Formula & Symmetry & System & Theory & Remark & 300 K Seebeck coefficient when doped to 1e+18 carriers per cubic centimeter [μV/K] & 300 K Seebeck coefficient when doped to 1e+19 carriers per cubic centimeter [μV/K] & 300 K Seebeck coefficient when doped to 1e+20 carriers per cubic centimeter [μV/K] & 300 K Seebeck coefficient when doped to 1e+21 carriers per cubic centimeter [μV/K] \\
\hline
BiCa$_{4}$SbS & No. 107 & electron transport & r2SCAN+SOC & The undoped crystal's own electrons and holes change the coefficient by 10 μV/K or more up to 10¹⁸ per cm³ at 900 K, and the second set's often at heavier doping and lower temperature too. Those values hang on the gap, and on giving electrons and holes the same relaxation time. r2SCAN usually makes a gap too narrow. HSE06 gives these bands a gap of 1.03 eV & -390 & -208 & -111 & -39 \\